First-principles data

DFT (r2SCAN) gives β-PrIr2Si2 a mass per unit volume of 11.16 g/cm^3, an E_hull (compound itself excluded from the hull) of 27 meV/atom and a total density of states (TDOS) at EF of 0.49 per eV per atom.

DFT (r2SCAN) gives CsRb3AgSb [Cmcm] a mass per unit volume of 3.87 g/cm^3, an E_hull (compound itself excluded from the hull) of 83 meV/atom and an atomization energy per atom of 1.66 eV per atom.

r²SCAN+rVV10 gives InGeTe3 [P-31m, no. 162] a mass per unit volume of 5.94 g/cm^3 and an atomization energy per atom of 3.11 eV per atom.

DFT (r2SCAN) predicts that α-rubidium carbonate [P63/mmc, no. 194] has a mass per unit volume of 3.46 g/cm^3, an E_hull (compound itself excluded from the hull) of 13 meV/atom and an atomization energy per atom of 4.81 eV per atom. In experiments on Rb2CO3 (P21/c), the density is 3.47 g/cm³.

r²SCAN+rVV10 predicts that BaAu2S8O28 [P-1, no. 2] has a mass per unit volume of 3.61 g/cm^3, an E_hull (compound itself excluded from the hull) of 7 meV/atom and an atomization energy per atom of 4.22 eV per atom.

r²SCAN+rVV10 predicts that BaRuPdSb2 [I-4m2] (no spin) has a mass per unit volume of 7.84 g/cm^3, an atomization energy per atom of 4.39 eV per atom and a total density of states (TDOS) at EF of 0.815 per eV per atom.

DFT (r2SCAN) predicts that zinc tetracyanoplatinate [P42/mcm, no. 132] has a mass per unit volume of 3.14 g/cm^3, an E_hull (compound itself excluded from the hull) of 225 meV/atom and an atomization energy per atom of 5.58 eV per atom.

r²SCAN+rVV10 gives KNa2Nb3O9 [P3c1, no. 158] a mass per unit volume of 4.57 g/cm^3, an E_hull (compound itself excluded from the hull) of 15 meV/atom and an atomization energy per atom of 6.06 eV per atom.